compound	space group	case	functional	remark	result
Zr8CN7	P4/mmm	-	DFT (PBEsol)	-	D(E) averaged from about 0.4 eV below to about 0.4 eV above E_F 0.301 states/eV per atom
Sc2RuZn4	P4/nmm	-	HSE06 hybrid DFT	-	D(E) averaged from about 0.4 eV below to about 0.4 eV above E_F 0.159 states/eV per atom
Sn4Si4C5Ge3	P1	neutral Si vacancy (site 1 of 4), 32-atom cell	HSE12s	-	D(E) averaged from about 0.4 eV below to about 0.4 eV above E_F 0.114 states/eV per atom
Li2CaZrAs4	P4mm	-	rev-vdW-DF2	-	D(E) averaged from about 0.4 eV below to about 0.4 eV above E_F 0.274 states/eV per atom
SrMgZn	P-6m2	-	rev-vdW-DF2	-	D(E) averaged from about 0.4 eV below to about 0.4 eV above E_F 0.760 states/eV per atom
La2Cu3Al	P63/mmc	neutral Cu vacancy, 36-atom cell	r2SCAN+SOC	-	D(E) averaged from about 0.4 eV below to about 0.4 eV above E_F 0.496 states/eV per atom
Zr2Pt3NiSi4	P-4m2	neutral Ni vacancy, 40-atom cell	DFT (PBEsol)	doubtful: the average over energy may be far from the value at the Fermi level itself, and can even change the other way	D(E) averaged from about 0.4 eV below to about 0.4 eV above E_F 0.367 states/eV per atom
Ba3SnN	P6_3/mmc	neutral barium-site vacancy (V_Ba), calculated in a cell of 30 atoms	HSE06 hybrid DFT	-	D(E) averaged from about 0.4 eV below to about 0.4 eV above E_F 0.794 states/eV per atom
HfTiTe4	P2/m	-	HSE06+D3(BJ)	doubtful	D(E) averaged from about 0.4 eV below to about 0.4 eV above E_F 0.222 states/eV per atom
V4Mo3	R-3m	manganese substituting for vanadium (Mn_V) (site 1 of 2), substituted fraction x = 1/16	r2SCAN meta-GGA	-	D(E) averaged from about 0.4 eV below to about 0.4 eV above E_F 0.801 states/eV per atom
MgZr3Ti2	P4/mmm	-	r2SCAN+SOC	-	D(E) averaged from about 0.4 eV below to about 0.4 eV above E_F 1.038 states/eV per atom
Pt3Pd2Zn4	P-3m1	-	r2SCAN meta-GGA	-	D(E) averaged from about 0.4 eV below to about 0.4 eV above E_F 0.290 states/eV per atom
Sr5Si2Bi	I4/mcm	-	DFT (PBEsol)	doubtful: it relaxed to a cell whose proportions differ from the given one's by over 8%	D(E) averaged from about 0.4 eV below to about 0.4 eV above E_F 0.361 states/eV per atom
MoCu3Te4	P-43m	neutral Te vacancy, 32-atom cell	r2SCAN+SOC	-	D(E) averaged from about 0.4 eV below to about 0.4 eV above E_F 0.603 states/eV per atom
Mo2Re2S5Te3	Pm	neutral tellurium-site vacancy (V_Te) (site 3 of 3), calculated in a cell of 48 atoms	HISS	-	D(E) averaged from about 0.4 eV below to about 0.4 eV above E_F 0.187 states/eV per atom
fluorite-type CoSi2	Fm-3m	Ga substituting for Co, 1 in 8	r2SCAN meta-GGA	-	D(E) averaged from about 0.4 eV below to about 0.4 eV above E_F 0.215 states/eV per atom
Pd4Cu3Ga	I4/mmm	-	DFT (PBEsol)	-	D(E) averaged from about 0.4 eV below to about 0.4 eV above E_F 0.274 states/eV per atom
Si6C	R3m	neutral Si interstitial, 42-atom cell	r2SCAN meta-GGA	-	D(E) averaged from about 0.4 eV below to about 0.4 eV above E_F 0.121 states/eV per atom
LaCr2Si2C	P4/mmm	neutral O interstitial, 24-atom cell	AM05	-	D(E) averaged from about 0.4 eV below to about 0.4 eV above E_F 0.707 states/eV per atom; spin polarization near the Fermi level 7.76 %; net spin magnetisation per cell 4.361 μ_B; maximum atom-resolved spin moment 0.745 μ_B
Co10CuNi	Cm	-	DFT (PBEsol)	doubtful: it relaxed to a cell whose proportions differ from the given one's by over 8%	D(E) averaged from about 0.4 eV below to about 0.4 eV above E_F 0.990 states/eV per atom; spin polarization near the Fermi level -51.03 %; maximum atom-resolved spin moment 1.590 μ_B; energy of mixing ΔE_mix (reference states: Co5Ni and Co5Cu, both in space group Amm2) 4.912 meV atom⁻¹
YAgAl4Ge2	R-3m	copper substituting for silver (Cu_Ag), substituted fraction x = 1/4	DFT (PBEsol)	-	D(E) averaged from about 0.4 eV below to about 0.4 eV above E_F 0.235 states/eV per atom
ZrSn3S5BrTe2	Cm	far pair	r2SCAN+SOC	-	D(E) averaged from about 0.4 eV below to about 0.4 eV above E_F 0.256 states/eV per atom
Mo12PtSi3	Pmmm	neutral Mo vacancy (site 3 of 5), 32-atom cell	r2SCAN+SOC	-	D(E) averaged from about 0.4 eV below to about 0.4 eV above E_F 0.622 states/eV per atom
La2YGaN	P4/mmm	neutral gallium-on-lanthanum antisite defect (Ga_La), calculated in a cell of 30 atoms	r2SCAN+SOC	-	D(E) averaged from about 0.4 eV below to about 0.4 eV above E_F 0.563 states/eV per atom